Simulation summary

WC run on magnesium gallium selenide (MgGa2Se4) (#121) finished: average volume per atom = 25 Å³ per atom
GGA-PBEsol run on MgAgGaSe2S (#1) finished: incompressibility = 57 GPa
GGA-PBEsol run on CaAu2 (#74) finished: ΔEf = -0.7 eV per atom
optB88-vdW run on ordered Rb0.5K0.5NaSe0.25S0.75 (#107) (remark: doubtful) finished: hole effective mass (harmonic mean over directions) = 1.421 mₑ
rVV10 run on ordered Sn0.75Ge0.25S0.5Se1.5 (#156), uniaxial strain ε = +1.2% along [1-100] (remark: without LO-TO splitting) finished: highest optical phonon frequency at Γ = 291 cm-1
MACE-MPA-0 (machine-learned potential) run on MgCdZnO3 (P-3m1), -3% uniaxial strain along [0001] finished: average volume per atom = 11 Å³ per atom
GFN1-xTB (tight binding) run on In5AlN6 (#146) (remark: without LO-TO splitting) finished: highest optical phonon frequency at Γ = 467 cm-1
HSE run on Ba2CuSi (R3m), on the lattice of Ba2PtSi finished: density of electronic states g(E) within roughly 0.2 eV on either side of the Fermi level = 0.515 states/eV per atom, mean Fermi velocity ⟨vF⟩ = 3.819 10⁵ m/s
HSE run on Mg2Pb3S5 (#166) finished: electron effective mass = 0.35 mₑ
PET-OMat-S (machine-learned potential) run on TaWNb4 (#65) finished: incompressibility = 188 GPa
HSE run on ordered In0.5Ga0.5As0.25P0.5Sb0.25 (#3), +2% biaxial strain in (100), no Poisson relaxation finished: calculated band gap = 0.4 eV
WC run on ordered K0.5Rb0.5O (#44) (remark: doubtful: it includes the strain energy of another functional's geometry) finished: ΔEf = -1.1 eV per atom
optB86b-vdW run on Zn5InTe (P4/mmm) finished: average volume per atom = 20 Å³ per atom
OFR2 run on ordered Ta0.5Nb0.5W0.5Mo0.5 (#99) finished: density of electronic states g(E) within roughly 0.2 eV on either side of the Fermi level = 0.628 states/eV per atom, mean Fermi velocity ⟨vF⟩ = 6.960 10⁵ m/s
r2SCAN+rVV10 run on ScReNi4 (F-43m) finished: density of electronic states g(E) within roughly 0.2 eV on either side of the Fermi level = 0.879 states/eV per atom, DOS spin polarization near EF = -63.06 %, maximum local spin moment = 1.567 Bohr magnetons
PET-OMAD-S (machine-learned potential) run on InGaAlP3 (#156) finished: incompressibility = 74 GPa